Simulation summary

ScAu$_{3}$(010) surface in Pmmn, No. 59, outermost layer half a layer of Au, subsurface ScAu by DFT-r2SCAN -> work function 4.55 eV
ordered PbZr$_{0.75}$Ti$_{0.25}$O$_{3}$ in P1, No. 1, N-for-O substitution, site 1a at 0.03 0.38 0.02, in the growth that favours it most by r2SCAN with HSE06 band edges (remark: further charges may be stable) -> formation energy with Fermi level at valence band top (charge +3) -0.30 eV, formation energy with Fermi level at valence band top (charge +2) 0.92 eV, formation energy with Fermi level at valence band top (charge +1) 2.49 eV, formation energy with Fermi level at valence band top (charge 0) 3.47 eV, formation energy with Fermi level at valence band top (charge -1) 4.55 eV
alpha-Si$_{3}$N$_{4}$ in P31c, No. 159, Re-for-Si substitution, site 6c at 0.08 0.51 0 by r2SCAN with HSE06 band edges -> unpaired electrons (charge +2) 1, unpaired electrons (charge +1) 2, unpaired electrons (charge 0) 1, unpaired electrons (charge -1) 0.00, unpaired electrons (charge -3) 0.00
B-Ta$_{2}$O$_{5}$ in C2/c, No. 15, Pt-for-Ta substitution by DFT-HSE06 (remark: further charges may be stable) -> transition level above valence band (-2/-3) 3.93 eV, transition level below conduction band (-2/-3) 0.77 eV
Cu$_{2}$ZnSnSeS$_{3}$ in P1, No. 1, H interstitial, in the growth that favours it most by r2SCAN with HSE06 band edges -> formation energy with Fermi level at valence band top (charge +1) 0.92 eV, formation energy with Fermi level at valence band top (charge 0) 2.06 eV, formation energy with Fermi level at valence band top (charge -1) 2.88 eV
Ag3NbS4 in P-43m, Nb on Ag's site by r2SCAN+rVV10 with HSE06 band edges -> unpaired electrons (charge +1) 1, unpaired electrons (charge 0) 0.00, unpaired electrons (charge -1) 1
Sc$_{2}$Rh$_{5}$GaB$_{2}$(100) surface in P4/mbm, No. 127, outermost layer Sc, subsurface Rh and, on the other side, outermost layer B, subsurface Rh by DFT-r2SCAN -> mean surface energy 2.38 J/m², mean tensile surface stress averaged over directions 1.7 N/m
AgAuTeSe$_{3}$ in P2$_{1}$/m, No. 11, F-for-Se substitution, site 2e at 0.4 0.25 0.35 by r2SCAN+rVV10 with HSE06 band edges -> unpaired electrons (charge +1) 0.00, unpaired electrons (charge 0) 1
ilmenite-type ZnSnO$_{3}$, F-for-O substitution by DFT-HSE06 -> transition level above valence band (+1/0) 3.34 eV, transition level below conduction band (+1/0) 0.02 eV
BaSb$_{2}$Se$_{4}$ in P2$_{1}$/c, No. 14, F-for-Se substitution, site 4e at 0.23 0.16 0.57 by r2SCAN+rVV10 with HSE06 band edges -> zero phonon line (electron capture at charge 0) 1.00 eV, relaxation energy (electron capture at charge 0) 0.58 eV, mean phonon energy (electron capture at charge 0) 11 meV, lower bound on the Huang Rhys factor (electron capture at charge 0) 51.0, classical barrier to nonradiative capture (electron capture at charge 0) 0.07 eV, emission peak if radiative (electron capture at charge 0) 0.41 eV
fergusonite LaNbO$_{4}$, neutral O vacancy defect, site 8f at 0.24 0.47 0.18, O-rich by DFT-r2SCAN -> formation energy 6.10 eV
Ge2TeSe in R-3m, (0001) surface, ending in half a plane of Ge over Te, from the bulk band edges by DFT-HSE06 -> electron affinity 3.80 eV
GeAs$_{2}$O$_{4}$ in P2$_{1}$/c, No. 14, Ge-on-As antisite defect, site 4e at 0.27 0.59 0.71, in the growth that favours it most by r2SCAN with HSE06 band edges (remark: further charges may be stable) -> formation energy with Fermi level at valence band top (charge 0) 1.38 eV, formation energy with Fermi level at valence band top (charge -1) 2.54 eV
GaAl7O12 in R-3, (10-11) surface, ending in 4 O over GaAl3, from the bulk band edges by DFT-r2SCAN -> ionization energy 7.27 eV
CuCdGaS$_{3}$ in Cm, No. 8 by r2SCAN with HSE06 band edges -> p type limit above valence band -0.08 eV, n type limit below conduction band 0.13 eV
CsCl-type MnZn, neutral Mn vacancy defect, Mn-rich by DFT-r2SCAN -> formation energy 0.68 eV
Li2O2 in C2/m, S on O's site by DFT-HSE06 -> transition level above valence band (+1/0) 0.98 eV, transition level below conduction band (+1/0) 3.93 eV
CsAgO in I4/mmm, No. 139, C-for-O substitution by r2SCAN+rVV10 with HSE06 band edges -> unpaired electrons (charge +2) 0.00, unpaired electrons (charge +1) 1, unpaired electrons (charge 0) 2, unpaired electrons (charge -1) 1
InSiSe$_{3}$ in C2/m, No. 12, Se vacancy defect, site 4i at 0.31 0 0.39 by DD-RSH-CAM (remark: further charges may be stable; From another starting structure this defect rearranged the whole cell, so a lower form exists, its energies are upper limits, and its levels may be wrong) -> transition level above valence band (+2/+1) 0.24 eV, transition level below conduction band (+2/+1) 1.20 eV, transition level above valence band (+1/0) 0.41 eV, transition level below conduction band (+1/0) 1.03 eV
TlNdS$_{2}$ in R-3m, No. 166, S vacancy defect by DFT-HSE06 (remark: 4f levels left out) -> transition level above valence band (+2/+1) 1.14 eV, transition level below conduction band (+2/+1) 1.02 eV, transition level above valence band (+1/0) 1.38 eV, transition level below conduction band (+1/0) 0.78 eV
La$_{2}$CrO$_{6}$ in C2/c, No. 15, chromium–lanthanum anti-site defect pair, charge: 0 by DFT-r2SCAN (remark: ends as another defect, in which an exchanged atom lies far from the site that it was given) -> energy to exchange two nearby atoms 5.45 eV
Y2SnSe4 in C2/m, (100) surface, ending in half a plane of Sn over Se by r2SCAN+rVV10 -> outer atoms move out from slab middle (Sn) -0.37 Å
Sc4Cu3Ag in P4/mmm, (001) surface, ending in Sc over Cu, Sc, Cu, Sc and Cu and, on the other side, ending in Ag over Sc by DFT-r2SCAN -> mean surface energy 1.34 J/m², mean tensile surface stress averaged over directions 1.7 N/m
W2NiB2 in Immm, (011) surface, ending in half a plane of Ni over WB by DFT-r2SCAN -> surface energy 3.64 J/m2
ordered ZnSe$_{0.75}$S$_{0.25}$ in R3m, No. 160, Se vacancy defect, site 3a at 0 0 0.81 by DD-RSH-CAM (remark: further charges may be stable) -> transition level above valence band (+2/0) 1.75 eV, transition level below conduction band (+2/0) 1.34 eV, transition level above valence band (0/-2) 2.92 eV, transition level below conduction band (0/-2) 0.18 eV
Ba3CuRu2O9 in P21/m by DFT-r2SCAN -> formation energy -2.00 eV/atom
LaPdSb2 in P4/nmm, (001) surface, ending in 2 Sb over La and, on the other side, ending in La over Sb by r2SCAN+rVV10 -> mean surface energy 1.08 J/m², mean tensile surface stress averaged over directions 0.7 N/m
CoPO$_{3}$F·3H$_{2}$O(101) surface in P-1, No. 2, outermost layer O, subsurface FH, from the bulk band edges by DFT-HSE06 -> ionization energy 6.72 eV
ordered Mg$_{0.8}$Cd$_{0.2}$S in I-4m2, No. 119, In-for-Cd substitution, in the growth that favours it most by r2SCAN with HSE06 band edges (remark: further charges may be stable) -> formation energy with Fermi level in mid gap -0.26 eV
Cd2SeS in P-4m2, S on Se's site, in the growth that favours it most by r2SCAN+rVV10 with HSE06 band edges -> formation energy with Fermi level at valence band top (charge +2) 0.88 eV, formation energy with Fermi level at valence band top (charge 0) -0.04 eV
Sr$_{2}$Zn$_{2}$O$_{2}$SeS in P3m1, No. 156, N-for-Se substitution by r2SCAN with HSE06 band edges (remark: further charges may be stable) -> zero phonon line (electron capture at charge 0) 2.13 eV, relaxation energy (electron capture at charge 0) 0.99 eV, mean phonon energy (electron capture at charge 0) 32 meV, lower bound on the Huang Rhys factor (electron capture at charge 0) 31.4, classical barrier to nonradiative capture (electron capture at charge 0) 0.33 eV, emission peak if radiative (electron capture at charge 0) 1.14 eV
Mn2Ni3Pt3 in Pmmm, (112) surface, ending in Mn2Ni3Pt3 over Mn2Ni3Pt3 by DFT-r2SCAN -> moment within spheres of topmost atoms (Mn) 4.10 μB, moment within spheres of topmost atoms (Ni) 0.87 μB